Formula; System; Method; Remark; Arrhenius E_a for molecular desorption at 250 °C [eV]; log10 of the molecular desorption rate constant in s⁻¹ at 150 °C; log10 of the molecular desorption rate constant in s⁻¹ at 250 °C; log10 of the molecular desorption rate constant in s⁻¹ at 350 °C; log10 of the molecular desorption rate constant in s⁻¹ at 450 °C
amorphous HfO2 with 6.7 OH/nm²; "H2O adsorbed on a full inhibitor layer of ethanethiol (bound by EtSH + OH* → C2H5S* + H2O; 3.3 per nm²), 1.19 nm² cell"; transition-state theory on optB88-vdW//r²SCAN+rVV10; "r2SCAN+rVV10 missed its lab check on layers' densities and losses; one patch of a glass that a learned potential made; the reference surface relaxed to a lower form"; 0.52; 9.8; 11.0; 11.8; 12.3